Computed values

KCr₄O₈ (space group I4/m, #87) was studied in r2SCAN+U, where its magnitude of e²qQ/h at the Cr site equals 15.2 MHz and its highest-frequency Cr NQR line equals 8.50 MHz.
YCo2AsN (space group Cmcm) was studied in r2SCAN meta-GGA, where its magnitude of e²qQ/h at the N site equals 0.389 MHz and its highest-frequency N NQR line equals 0.343 MHz.
Within r2SCAN meta-GGA, BaSrPdO4 (space group I4mm) is found to have a magnitude of e²qQ/h at the Sr site of 7.84 MHz and a highest-frequency Sr NQR line of 1.31 MHz.
MgHf2FeIr2Al2 (space group P-4m2) was studied in r2SCAN meta-GGA, where its magnitude of e²qQ/h at the Al site equals 0.675 MHz and its highest-frequency Al NQR line equals 0.203 MHz.
Within r2SCAN meta-GGA, CuAuAl (space group Ama2, #40) is found to have a magnitude of e²qQ/h at the Al site of 2.18 MHz and a highest-frequency Al NQR line of 0.624 MHz.
NbMo (space group Cmmm) was studied in r2SCAN meta-GGA, where its magnitude of e²qQ/h at the Mo site equals 1.34 MHz and its highest-frequency Mo NQR line equals 0.394 MHz.
ScZnGaAl (space group Pmmm, #47) was studied in r2SCAN meta-GGA, where its magnitude of e²qQ/h at the Zn site equals 7.43 MHz, its highest-frequency Zn NQR line equals 2.01 MHz, its V_zz at the Ga nucleus equals 6.44 ×10²¹ V/m², its electric field gradient asymmetry η at the gallium nucleus equals 0.21, its magnitude of e²qQ/h at the Ga site equals 26.6 MHz and its highest-frequency Ga NQR line equals 13.4 MHz.
Within r2SCAN meta-GGA, Ni₂InGa (space group P6₃/mmc, #194) is found to have a magnitude of e²qQ/h at the In site of 102 MHz, a highest-frequency In NQR line of 17.0 MHz, a V_zz at the Ga nucleus of 13.1 ×10²¹ V/m², an electric field gradient asymmetry η at the gallium nucleus of 0.00, a magnitude of e²qQ/h at the Ga site of 54.0 MHz and a highest-frequency Ga NQR line of 27.0 MHz.
Within r2SCAN meta-GGA, LaNb₂N₄ (space group Cmcm, #63) is found to have a magnitude of e²qQ/h at the Nb site of 72.7 MHz and a highest-frequency Nb NQR line of 12.1 MHz.
BaLa₂Cr₂O₇ (space group I4/mmm, #139) was studied in r2SCAN+U, where its magnitude of e²qQ/h at the La site equals 66.1 MHz, its highest-frequency La NQR line equals 14.2 MHz, its V_zz at the Cr nucleus equals 1.80 ×10²¹ V/m², its electric field gradient asymmetry η at the chromium nucleus equals 0.00, its magnitude of e²qQ/h at the Cr site equals 6.53 MHz and its highest-frequency Cr NQR line equals 3.26 MHz.
Within r2SCAN meta-GGA, Ba₂NiRhZn₆ (space group R3̄m, #166) is found to have a magnitude of e²qQ/h at the Zn site of 33.5 MHz and a highest-frequency Zn NQR line of 10.0 MHz.
Within r2SCAN meta-GGA, Ba₂Zn₁₅In₂ (space group R3̄m, #166) is found to have a magnitude of e²qQ/h at the In site of 108 MHz and a highest-frequency In NQR line of 18.0 MHz.
Sr₂Ir₂Ga (space group C2/c, #15) was studied in r2SCAN meta-GGA, where its magnitude of e²qQ/h at the Ga site equals 36.2 MHz and its highest-frequency Ga NQR line equals 19.6 MHz.
CaLaCrTiO₆ (space group Pc, #7) was studied in r2SCAN+U, where its magnitude of e²qQ/h at the La site equals 50.1 MHz, its highest-frequency La NQR line equals 10.3 MHz, its V_zz at the Cr nucleus equals 0.146 ×10²¹ V/m², its electric field gradient asymmetry η at the chromium nucleus equals 0.57, its magnitude of e²qQ/h at the Cr site equals 0.530 MHz and its highest-frequency Cr NQR line equals 0.279 MHz.
Within r2SCAN meta-GGA, Y₄MnOSe₆ (space group P6₃mc, #186) is found to have a magnitude of e²qQ/h at the O site of 0.475 MHz and a highest-frequency O NQR line of 0.142 MHz.
Within r2SCAN meta-GGA, CaLaRh₂N₂ (space group P4̄m2, #115) is found to have a magnitude of e²qQ/h at the N site of 1.68 MHz and a highest-frequency N NQR line of 1.28 MHz.
Within r2SCAN meta-GGA, Cu₅ZnAl₂ (space group I4/mmm, #139) is found to have a magnitude of e²qQ/h at the Al site of 1.51 MHz and a highest-frequency Al NQR line of 0.453 MHz.
Within r2SCAN meta-GGA, MgCoZn₁₂ (space group C2/m, #12) is found to have a magnitude of e²qQ/h at the Co site of 17.6 MHz and a highest-frequency Co NQR line of 3.64 MHz.
Within r2SCAN meta-GGA, MoAs₂S (space group C2/m, #12) is found to have a magnitude of e²qQ/h at the S site of 7.33 MHz and a highest-frequency S NQR line of 3.67 MHz.
Within r2SCAN meta-GGA, NiPd₆Cu (space group P4/mmm, #123) is found to have a magnitude of e²qQ/h at the Cu site of 1.86 MHz and a highest-frequency Cu NQR line of 0.929 MHz.
Within r2SCAN+U, Tl-2212 (TBCCO-2212) is found to have a magnitude of e²qQ/h at the Cu site of 17.8 MHz and a highest-frequency Cu NQR line of 8.92 MHz.
C6H2KN3O7 (space group P21/m) was studied in r2SCAN+rVV10, where its magnitude of e²qQ/h at the H site equals 0.191 MHz and its highest-frequency H NQR line equals 0.144 MHz.
Within r2SCAN+rVV10, Rb₃K₂NaBr₆ (space group C2/m, #12) is found to have a magnitude of e²qQ/h at the Na site of 0.154 MHz and a highest-frequency Na NQR line of 0.081 MHz.
Within r2SCAN meta-GGA, Rb₂GdF₅ (space group Pnma, #62) is found to have a magnitude of e²qQ/h at the Gd site of 341 MHz and a highest-frequency Gd NQR line of 174 MHz.